MgCuCl4 (P2_1/c, #14) was studied in r²SCAN+rVV10, where its average electron effective mass equals 24.00 m0. C14H7ClN4O5 (P-1, #2) was studied in r²SCAN + spin-orbit coupling, where its VB spin splitting equals 0.00 meV, its VB spin-splitting coefficient α equals 0.00 eV Å, its spin splitting of the conduction band equals 0.00 meV and its CB spin-splitting coefficient α equals 0.00 eV Å. Ag5Al2 (P-1) was studied in DFT (r2SCAN), where its enthalpy of formation equals -0.04 eV per atom. Within r²SCAN shifted to the HSE06 gap, TaIrO4 (I4_1md, #109) is found to have a calculated offset of the absorption onset above the band gap of 0.08 eV, a direct absorption edge (α = 10 μm⁻¹) of 3.03 eV, an α at 589 nm (direct transitions only) of 0.00 per μm and an ideal PCE at 0.5 μm absorber thickness (direct transitions only) of 10.2 %. Within r²SCAN+rVV10, Mg2BaSe3 (Immm, #71) is found to have an effective mass of holes in the b direction of 0.26 m0, a hole mass parallel to the c-axis of 0.64 m0 and a hole effective mass along a of 1.2 m0. Within r²SCAN+rVV10, tetrafluorogermane (GeF4) (I-43m, #217) is found to have a 11 component of the elastic stiffness tensor in Voigt notation of 17.2 GPa, a 12 component of the elastic stiffness tensor in Voigt notation of 13.0 GPa and a 44 component of the elastic stiffness tensor in Voigt notation of 9.1 GPa. Cr3Ni6Rh2 (P-1) was studied in DFT (r2SCAN), where its worst-axis ρ0λ equals 20.8 ×10⁻¹⁶ Ω m². C12H17PS (P1, #1) was studied in hybrid DFT (HSE06), where its calculated minimum direct band gap equals 4.44 eV and its calculated band gap with SOC equals 4.41 eV. Zn3Cu12Si (P4/mmm, #123) was studied in DFT (r2SCAN), where its ⟨V_Bader⟩(Cu) equals 11.8 Å³, its ⟨V_Bader⟩(Zn) equals 11.7 Å³ and its ⟨V_Bader⟩(Si) equals 13.2 Å³. Within DFT (r2SCAN), Mg4ScCa3 (P4/mmm, #123) is found to have a L* value of 79, a CIELAB a* (+ red, − green) of 2, a b* value of 1 and a C*ab of 2. Within DFT (r2SCAN), InIr4La2Ge3 (P-4m2, #115) is found to have a volume of 19.4 Å3/atom. Within r²SCAN+rVV10, CaK6I8 (Fm-3m, #225) is found to have a distance to the convex hull of 10 meV/atom, a cohesion energy of 3.01 eV per atom, a volumetric mass density of 3.18 g cm⁻³ and a heat of formation with spin-orbit effects included of -1.703 eV per atom.